Q: What does r2SCAN+rVV10 give for an orthorhombic (Pca2_1) Hf₀.₅Zr₀.₅O₂(001) ferroelectric capacitor with Ag(111) electrodes at zero bias (8 cation planes thick, ordered alloy, fcc Ag strained to fit the film, abrupt single-domain model, polarization counted from cubic fluorite, polarized from bottom to top, with one O moved from the film's outermost layer into the electrode at the bottom interface, one per 79 Å², neutral cell) (remark: not checked against measurements)?
A: The number of electrons that the defect gives the bottom electrode's own atoms (Bader) is 0.03, the number of electrons that the defect gives the top electrode's own atoms (Bader) is 0.01, the Bader charge of the moved O is -1.03 e and the depth of the moved O past the electrode's first metal plane is 0.97 Å.

Q: What does r2SCAN+rVV10 give for an orthorhombic (Pca2_1) ZrO₂(001) ferroelectric capacitor with Mo(110) electrodes at zero bias (8 cation planes thick, bcc Mo strained to fit the film, abrupt single-domain model, polarization counted from cubic fluorite, polarized from bottom to top, with one O moved from the film's outermost layer into the electrode at the bottom interface, one per 80 Å², neutral cell) (remark: not checked against measurements)?
A: The number of electrons that the defect gives the bottom electrode's own atoms (Bader) is -0.11, the number of electrons that the defect gives the top electrode's own atoms (Bader) is -0.05, the Bader charge of the moved O is -1.14 e and the depth of the moved O past the electrode's first metal plane is 0.71 Å.